PBEsol (partly with r2SCAN force constants) + T-matrix and Boltzmann transport run on zinc-blende InP (F-43m), Cu on In's site, charge -2, no free-carrier scattering, 1e20 defects/cm³ (remark: the same calculation in r2SCAN missed its lab check on dopants that give free carriers; the change in the bonds probably reaches beyond the atoms calculated) finished: mode-averaged phonon scattering rate at 0.5 THz due solely to defect-induced mass disorder = 0.012 ns⁻¹, mode-averaged phonon scattering rate at 1 THz due solely to defect-induced mass disorder = 0.25 ns⁻¹, mode-averaged phonon scattering rate at 1.5 THz due solely to defect-induced mass disorder = 2.4 ns⁻¹, mode-averaged phonon scattering rate at 2 THz due solely to defect-induced mass disorder = 17 ns⁻¹, mode-averaged phonon scattering rate at 3 THz due solely to defect-induced mass disorder = 20 ns⁻¹
PBEsol (partly with r2SCAN force constants) + T-matrix and Boltzmann transport run on beta-silicon nitride (#176), Be on the Si site, q = -2, n_def = 1 × 10²⁰ cm⁻³, no scattering by free carriers (remark: the same calculation in r2SCAN missed its lab check on dopants that give free carriers; the change in the bonds probably reaches beyond the atoms calculated; this method makes the pure crystal's conductivity far too high) finished: mode-averaged phonon scattering rate at 2 THz due solely to defect-induced mass disorder = 0.068 ns⁻¹, mode-averaged phonon scattering rate at 3 THz due solely to defect-induced mass disorder = 0.40 ns⁻¹, mode-averaged phonon scattering rate at 4 THz due solely to defect-induced mass disorder = 0.92 ns⁻¹, mode-averaged phonon scattering rate at 6 THz due solely to defect-induced mass disorder = 5.4 ns⁻¹, mode-averaged phonon scattering rate at 8 THz due solely to defect-induced mass disorder = 18 ns⁻¹, mode-averaged phonon scattering rate at 12 THz due solely to defect-induced mass disorder = 29 ns⁻¹